Computed values

formula  symmetry  case  theory  remark  result
amorphous Nb2O5  -  one He atom, at one cell's lowest site, centred 2.78 Å from the nearest atom of the undisturbed glass, closest contact He to O 2.81 Å, at rest  r2SCAN+rVV10  a learned potential made the glass  harmonic wavenumber of the guest with the glass held still (highest mode) 200 cm-1; harmonic wavenumber of the guest with the glass held still (2nd highest mode) 140 cm-1; harmonic wavenumber of the guest with the glass held still (3rd highest mode) 110 cm-1
a-In–Ga–Zn–O with cation ratio In:Ga:Zn = 4:2:3  -  Zn atom (neighbours O at 1.84, 1.91, 2.02 and 2.18 Å; nearest metal In at 2.98 Å; 3.22 Å from the defect) at interstitial H (charge +1; as a hydroxyl; nearest metals In at 2.7 Å, Ga at 2.7 Å, In at 2.8 Å, In at 2.8 Å and Ga at 3.2 Å)  r²SCAN  not checked against measurements; a learned potential made the glass; without the cell's charged background, about 0.2 eV higher per unit of positive charge; with the core hole its sign may differ  initial-state Zn 1s binding-energy shift (relative to its element's mean in the defect-free film) 0.41 eV; initial-state Zn 1s binding-energy shift (relative to the same atom without the defect) -0.44 eV
a-In–Ga–Zn–O with cation ratio In:Ga:Zn = 1:1:2  -  O atom (bonded to 1 In and 2 Ga at 1.84 to 2.05 Å), melt-quench model no. 1, without defects  r²SCAN  such values missed their lab check; a learned potential made the glass  quadrupole coupling C_Q of ¹⁷O 5.83 MHz; field-gradient asymmetry η 0.23
one tin atom incorporated on the nickel sublattice of NiSi at 0.5 Å below the Ni/Si-terminated (111) face  -  indexed with b < a < c  BEEF-vdW on rescaled rev-vdW-DF2 geometries  the same calculation in rev-vdW-DF2 missed its lab check on pure metals; a host atom moved far off its site  substitution energy (Sn taken from solid α-Sn, Ni returned to ferromagnetic solid Ni) 0.65 eV
clean Mo(110)  -  tricarbonyl(cycloheptatriene)molybdenum adsorbed on a full inhibitor layer of butanal (bound by butanal → C4H7O* + ½ H2; 5.9 per nm²), supercell area 1.54 nm², p$_{gas}$ = 10 Pa  transition-state theory on r2SCAN+rVV10  not checked against measurements; with estimated vibrations  log10 of the equilibrium fractional coverage by the intact molecule, ignoring reactions (250 °C) -9.3
bare Ir(111)  -  W atom (in F4W; bonded to 4 F, and to Ir of the surface) of the adsorbed product of the step WF5* → WF4* + F* (earlier: WF6 dissociates at its bond to F), coverage 0.98 per nm²  r2SCAN+rVV10  the product may have lower forms  shortest bond length W-F 1.84 Å; longest bond length W-F 1.86 Å; bond length W-Ir (to the surface) 2.32 Å; height above the adsorbate-free surface's top heavy atom 2.6 Å
hydrogen-covered (100) face of Si$_{0.5}$Ge$_{0.5}$ (2×1 phase, one H bound to each dimer atom)  -  band of the bend of SiH bonded to two Ge and Si (4 modes per cell) at the reacting site before the step Si-H* + Hf(NMe2)4 → Si-Hf(NMe2)3* + HNMe2, 1.2 nm² per periodic cell  PBEsol  one random arrangement of the alloy  harmonic wavenumber (intensity-weighted mean) 581 cm-1
gas-phase dissociation WOCl4(PMe3) → WOCl3(PMe3) + Cl  -  -  ωB97M-V//ωB97X-D3(BJ)  not checked against measurements  bond dissociation energy at 0 K 2.06 eV
N2H4 adsorbed on bare amorphous InGaZnO4  -  coverage 0.86 per nm², intact  RPBE-D3//r2SCAN+rVV10  not checked against measurements; one small patch, and a learned potential made the glass  adsorption energy (negative if bound) -1.88 eV
gas-phase reaction CH3CHNC(CH3)NC(CH2)CH3 → CH3C(CH2)NCCH3 + CH3CHN  -  -  CCSD(T)//PBE0-D3(BJ)  not checked against measurements  reaction enthalpy at 298 K 324.8 kJ/mol
gas-phase dissociative electron attachment e⁻ + BF3(NHMe2) → BF2(NHMe2) + F⁻  -  -  PBE0-D3(BJ)//ωB97X-D3(BJ)  not checked against measurements  thermochemical threshold energy at 0 K 3.92 eV
GaAs  -  Mo dopant on a Ga site, defect charge +1, spin moment 2 μ$_B$, concentration 1·10²⁰ cm⁻³, neglecting scattering by free electrons and holes  HSE06 (partly with r2SCAN force constants) + T-matrix and Boltzmann transport  the same calculation in r2SCAN missed its lab check on dopants that give free carriers; the defect's scattering is probably a little low; leaves out scattering by the defect's spin or reorientation; from a small supercell, whose images affect the defect strongly  lattice thermal conductivity at 300 K (free paths limited by boundaries to 20 nm) 6.11 W/(m K); lattice thermal conductivity at 300 K (free paths limited by boundaries to 100 nm) 12.8 W/(m K); lattice thermal conductivity at 300 K (free paths limited by boundaries to 1000 nm) 23.4 W/(m K)
(Sc_Al)₂ complex at the 180° domain wall lying in the (10$\bar{1}$0) plane of wurtzite AlN  -  zigzag inversion domain boundary IDB*, charge state 0, defect at fractional coordinates (0.333, 0.667, 0) and (-0.333, 0.333, 0.5) of the non-polar parent cell, one defect per 93 Å² of wall  PBEsol on r2SCAN+rVV10 geometries  not checked against measurements  binding energy to the wall (positive if they attract) 0.066 eV; size of its energy difference between the two domains 0.001 eV
elementary step SiH$_3$SiH* + * → SiH$_3$* + SiH* on Si-terminated CoSi$_2$(111)  -  -  r2SCAN+rVV10//rev-vdW-DF2  the same calculation in rev-vdW-DF2 missed its lab check; an earlier saddle may be higher  activation barrier from the adsorbed reactant 0.26 eV
Si dangling bond (backed by three O) with Al in place of the Si near the interface of SiO2 on Si(001)  -  z = 3.1 Å into amorphous SiO$_2$, with z = 0 at interface 1  HSE06  one site in one model  net spin moment (charge state 0) 0.00 μB; length of the Al atom's shortest bond, to O (charge state 0) 1.672 Å; intrinsic atomic orbital (IAO) charge of the Al atom (charge state 0) 1.50 e
TaN  P$\bar{6}$m2, no. 187  bound O–vacancy pair, with the vacancy on the Ta site,, O coordinated by 2 Ta and 4 N, vacancy formation energy included, O referenced to O$_2$ gas and removed Ta to elemental Ta  PBEsol on rescaled r2SCAN geometries  not checked against measurements  solution energy (without zero-point energy) 2.82 eV; solution energy (with zero-point energy from r2SCAN) 2.88 eV
one Ta atom on free-standing pristine hexagonal bilayer SiO2  -  -  r2SCAN+rVV10  not checked against measurements; a lower path may be missing; assumes that the spin changes freely  barrier to pass through the sheet from its deepest site 2.42 eV
HfO$_2$ on SiO$_2$ (both amorphous)  -  O atom (bonded to 4 Hf at 2.17 to 2.27 Å; 2.0 Å into the amorphous HfO2 from the interface) in a stack  HSE06 ΔSCF  atoms' shifts narrowly missed their lab check; one small model of the interface  core-level O 1s binding-energy shift (relative to the mean line inside the amorphous HfO2) 0.67 eV
gas-phase reaction Al(EtCp)Cl2 → AlCl2 + EtCp  -  -  ωB97M(2)//PBE0-D3(BJ)  not checked against measurements  reaction enthalpy at 298 K 340.7 kJ/mol
NH$_2$⁺ + WF$_3$ + 2e⁻ fragmentation channel of gas-phase WF$_3$(NH$_2$) under electron impact  -  -  B2GP-PLYP-D3(BJ)//ωB97X-D3(BJ)  not checked against measurements; a ground state's spin is unsure  thermochemical threshold energy at 0 K 14.92 eV
AlN  -  Er dopant on an Al site, uncharged  r²SCAN  -  displacement of Er from the lattice site 0.06 Å
B2 NiAl  Pm$\bar{3}$m, no. 221  crystal structure from r2SCAN  HSE06  -  ballistic conductance per area (across the (001) plane) 0.993 ×10¹⁵ S/m²; ballistic conductance per area (across the (110) plane) 1.03 ×10¹⁵ S/m²; ballistic conductance per area (across the (111) plane) 1.08 ×10¹⁵ S/m²
organosilicate glass (SiCOH) with one methyl group to three Si (modelled as Si30C10O55H30)  -  reaction Si-CH3 + H2 → Si-H + CH4 of one molecule with one Si-CH3 bond, at one 1.84 Å bond picked for a low transition state, with the attacked Si bonded to 3 O and 1 C, and the leaving C to 3 H and 1 Si at angles of 109°, 110° and 115° to the bond  r2SCAN+rVV10  the glass is a bond-switching model; other bonds change too  zero-point correction to the transition-state energy (relative to the free gas and the empty glass) 0.14 eV
surface reaction O$_3$_ads → O$_2$_ads + O_ads on single-crystal Cu(111)  -  -  RPBE//rev-vdW-DF2  not checked against measurements  reaction energy (each species adsorbed separately) -1.41 eV